zircon-type EuCrO<sub>4</sub>(110) surface, 5.2 Å film by r²SCAN -> work function 4.74 eV